We ran DFT (PBEsol) on La2VNiO6 in R-3 (remark: not the ground state) and found that its second-order elastic constant C<sub>13</sub> is 128.8 GPa, its second-order elastic constant C<sub>33</sub> is 267.6 GPa, its second-order elastic constant C<sub>44</sub> is 48.98 GPa, its Poisson's ratio (Hill) is 0.360, its longitudinal sound speed in the polycrystalline material is 6.043 km/s and its S-wave velocity of the polycrystalline material is 2.822 km/s.